We ran r2SCAN+U on triclinic NiMn7(PO4)12 [#1] and found that its average volume per atom is 11.4 Å³/atom.

We ran r2SCAN on trigonal LiYb3Cd2 [#164] and found that its average volume per atom is 26.6 Å³/atom.

We ran r2SCAN on hexagonal Zr6RuTe2 [#189] and found that its second-order elastic constant C11 is 195 GPa, its second-order elastic constant C12 is 88.1 GPa, its second-order elastic constant C13 is 83.4 GPa, its second-order elastic constant C33 is 192 GPa and its second-order elastic constant C44 is 71.6 GPa.

We ran HSE06 on orthorhombic ScPtP [#62] and found that its calculated band gap Eg is 0.00 eV.